We ran r2SCAN+rVV10 on La6SiP2S3 (C2/m) and found that its absorption of a small sphere in water (400 to 700 nm) is 12 μm²/μm³ and its absorption of a small sphere in water (700 to 1350 nm) is 15 μm²/μm³.
When LaMg7Zn5 (Imm2) is calculated with r²SCAN, the absorption of a small sphere in water (400 to 700 nm) is 10 μm²/μm³ and the absorption of a small sphere in water (700 to 1350 nm) is 2.5 μm²/μm³.
We ran r²SCAN on Sr2Cu2Ga3 (C2/m) and found that its absorption of a small sphere in water (400 to 700 nm) is 28 μm²/μm³ and its absorption of a small sphere in water (700 to 1350 nm) is 5.1 μm²/μm³.
When IrZnGa2 (Cmcm) is calculated with r²SCAN, the absorption of a small sphere in water (400 to 700 nm) is 13 μm²/μm³ and the absorption of a small sphere in water (700 to 1350 nm) is 4.2 μm²/μm³.
When Mg2RhGa3 (P63/mmc) is calculated with r²SCAN, the absorption of a small sphere in water (400 to 700 nm) is 13 μm²/μm³ and the absorption of a small sphere in water (700 to 1350 nm) is 5.9 μm²/μm³.
We ran r²SCAN on YPtSn2 (P4/nmm) and found that its absorption of a small sphere in water (400 to 700 nm) is 16 μm²/μm³ and its absorption of a small sphere in water (700 to 1350 nm) is 5.7 μm²/μm³.
When SrPdSnSi2 (I4mm) is calculated with r²SCAN, the absorption of a small sphere in water (400 to 700 nm) is 14 μm²/μm³ and the absorption of a small sphere in water (700 to 1350 nm) is 6.2 μm²/μm³.
We ran r²SCAN on SrCaZnSi3 (Fmmm) and found that its absorption of a small sphere in water (400 to 700 nm) is 10 μm²/μm³ and its absorption of a small sphere in water (700 to 1350 nm) is 11 μm²/μm³.
We ran r²SCAN on HfTi2InB (P4/mmm) and found that its absorption of a small sphere in water (400 to 700 nm) is 10 μm²/μm³ and its absorption of a small sphere in water (700 to 1350 nm) is 3.4 μm²/μm³.
When Fe2Ni (Cmcm) is calculated with r²SCAN, the absorption of a small sphere in water (400 to 700 nm) is 15 μm²/μm³ and the absorption of a small sphere in water (700 to 1350 nm) is 5.5 μm²/μm³.
We ran r²SCAN on Mg3NiAu4 (P4/mmm) and found that its absorption of a small sphere in water (400 to 700 nm) is 13 μm²/μm³ and its absorption of a small sphere in water (700 to 1350 nm) is 3.0 μm²/μm³.
When Ti2CrIr2AgAl2 (P-4m2) is calculated with r²SCAN, the absorption of a small sphere in water (400 to 700 nm) is 11 μm²/μm³ and the absorption of a small sphere in water (700 to 1350 nm) is 4.4 μm²/μm³.
When LiCaSn (P-6m2) is calculated with r²SCAN, the absorption of a small sphere in water (400 to 700 nm) is 16 μm²/μm³ and the absorption of a small sphere in water (700 to 1350 nm) is 4.5 μm²/μm³.
We ran r²SCAN on LaYAg2Sn2 (P3m1) and found that its absorption of a small sphere in water (400 to 700 nm) is 15 μm²/μm³ and its absorption of a small sphere in water (700 to 1350 nm) is 2.6 μm²/μm³.
We ran r2SCAN+U on LuPu2O6 (Immm) and found that its absorption of a small sphere in water (400 to 700 nm) is 8.0 μm²/μm³ and its absorption of a small sphere in water (700 to 1350 nm) is 3.2 μm²/μm³.
We ran r²SCAN on Bi2ScO6 (P321) and found that its absorption of a small sphere in water (400 to 700 nm) is 11 μm²/μm³ and its absorption of a small sphere in water (700 to 1350 nm) is 4.6 μm²/μm³.